α-cristobalite SiO2(101), 4.9 ≡Si–OH per nm², one impact of a neutral 25 eV Ar atom, incident along the normal, aimed at a point 0.1 Å from the highest Si atom, on a line that passes 0.87 Å from O at the top and 1.68 Å from H 0.1 Å above the top, slab at 0 K, depths below the host's highest atom, negative above it by r2SCAN molecular dynamics (remark: one trajectory, not a mean) → depth z of the projectile 1.2 fs into the simulation -3.19 Å, depth z of the projectile 7.1 fs into the simulation -2.54 Å, depth z of the projectile 13 fs into the simulation -1.90 Å, depth z of the projectile 20.4 fs into the simulation -1.18 Å, depth z of the projectile 28.4 fs into the simulation -0.60 Å, depth z of the projectile 39.4 fs into the simulation -0.05 Å
clean W(110), one impact of a neutral 50 eV Ar atom, projectile launched 30° from the normal, aimed to miss one top-layer tungsten atom by 1.73 Å and another by 0.96 Å, 0 K substrate, depths taken from the highest host atom, negative above it by r2SCAN molecular dynamics (remark: one trajectory, not a mean) → depth z of the projectile 26.8 fs into the simulation -0.90 Å, depth z of the projectile 29.2 fs into the simulation -0.73 Å, depth z of the projectile 43 fs into the simulation -0.92 Å, depth z of the projectile 57.1 fs into the simulation -1.90 Å, depth z of the projectile 77 fs into the simulation -3.53 Å, depth z of the projectile 90.1 fs into the simulation -4.62 Å
rearranged form of amorphous Si3N4 with F and NH, one impact of a neutral 50 eV Ar atom, incident along the normal, aimed at a point 0.1 Å from the middle of the widest gap between the top atoms, on a line that passes 0.24 Å from H 1.7 Å below the top and 0.37 Å from N 2.5 Å below the top, slab at 0 K, at the moment of the greatest force on the projectile by r2SCAN molecular dynamics (remark: the slab is thin for this impact; one trajectory, not a mean; a learned potential made the glass) → depth of the projectile relative to the highest host atom (positive below, negative above) 1.17 Å
bare monoclinic HfO2(-111), one impact of a neutral 50 eV Ar atom, incident at 30° from the normal, on a line that passes 1.97 Å from O 1.0 Å below the top and 0.48 Å from Hf 1.5 Å below the top, slab at 0 K, depths below the host's highest atom, negative above it by r2SCAN molecular dynamics (remark: one trajectory, not a mean) → depth z of the projectile 27.9 fs into the simulation 0.11 Å, depth z of the projectile 40.9 fs into the simulation -0.84 Å, depth z of the projectile 52.3 fs into the simulation -1.95 Å, depth z of the projectile 58 fs into the simulation -2.50 Å, depth z of the projectile 69.4 fs into the simulation -3.62 Å